Simulation summary

crystal & system & theory & remark & result \\
\hline
α-cristobalite SiO$_2$(101) surface with 4.9 single silanols/nm² & etch step (*O)3SiF + H2O(g) → (*O)2SiF(OH) + *OH (H2O breaking the Si-O back bond; biaxially strained by +2%), 1.70 nm² cell & HSE06-D3(BJ)//r2SCAN+rVV10 & r2SCAN+rVV10 missed its lab check on barriers; a higher saddle may lie on the way & activation energy from the adsorbed state 1.72 eV; ΔE$_{TS}$ vs. isolated reactants 1.04 eV; reverse barrier height 0.69 eV \\
Si-H/NH-terminated β-Si$_3$N$_4$(0001) at 6.0 and 6.0 nm⁻² respectively & etch step (*N)2(*NH)SiH + HF(g) + HF(g) → (*N)2SiHF···*NH2 + HF(g) (HF adding across the Si-N back bond (to *NH), with a second HF as the proton's relay), 1.50 nm² cell & rev-vdW-DF2//r2SCAN+rVV10 & r2SCAN+rVV10 missed its lab check on barriers & activation energy from the adsorbed state 0.55 eV; ΔE$_{TS}$ vs. isolated reactants -0.43 eV; reverse barrier from the adsorbed products 0.06 eV; overall activation barrier including desorption (largest uphill energy difference from any state to a later one) 1.02 eV \\
dimerized Si(100)-(2×1) with one terminal Si-Br bond per dimer atom & etch step (*Si)2(*SiBr)SiBr + H2O(g) → (*Si)2(*SiBr)Si(OH) + HBr(g) (H2O replacing Br), 1.18 nm² cell & rev-vdW-DF2//r2SCAN+rVV10 & r2SCAN+rVV10 missed its lab check on barriers; a higher saddle may lie on the way; the saddle covers only a later part of the step; the saddle may be that of another motion & activation energy from the adsorbed state 0.80 eV; ΔE$_{TS}$ vs. isolated reactants 0.53 eV; overall activation barrier including desorption (largest uphill energy difference from any state to a later one) 0.80 eV \\
Ge(111) surface with each topmost Ge atom bonded to one H atom & etch step (*Ge)GeHF2 → *GeF + GeHF(g) (GeHF leaving), 1.25 nm² cell & HSE06-D3(BJ)//r2SCAN+rVV10 & r2SCAN+rVV10 missed its lab check on barriers; the products lie above the transition state; the saddle covers only part of the step & energy barrier 1.53 eV; overall activation barrier including desorption (largest uphill energy difference from any state to a later one) 2.06 eV \\